{"compound": "InB₂N₃", "space_group": "Cmc2₁", "method": "PBE0@PBE", "calculated band gap [eV]": 2.75}
{"compound": "MoCr₂RuN₄", "space_group": "Pmm2", "method": "DFT-PBEsol", "calculated band gap [eV]": 0.00}
{"compound": "Co₂LiOF₃", "space_group": "R3m", "method": "PBE+U", "lattice constant a [Å]": 6.022, "lattice constant c [Å]": 15.12}
{"compound": "GeSi5N8", "space_group": "Pm", "system": "+1.5% biaxial strain in the (001) plane", "method": "DFT-PBE", "longest distance from Si to its first shell of neighbours [Å]": 1.784, "strain normal to the (001) plane [%]": -1.064}
{"compound": "TiCaBaO₄", "space_group": "I4mm", "method": "PBE+U", "remark": "doubtful", "mean electron effective mass [m_e]": 0.76}
{"compound": "CsCl-type CdCa", "method": "DFT-PBE", "density of states within about 0.2 eV of the Fermi level [states/eV per atom]": 0.672, "mean Fermi velocity [10⁵ m/s]": 6.969}
{"compound": "ZrHfSi₂O₈", "space_group": "I-4m2", "system": "under biaxial strain of +1% in the (110) plane", "method": "DFT-PBEsol", "strain normal to the (110) plane [%]": -1.179}
{"compound": "Sn₂BiKO₆", "space_group": "P4/mmm", "method": "HSE06@PBE", "calculated band gap [eV]": 3.35}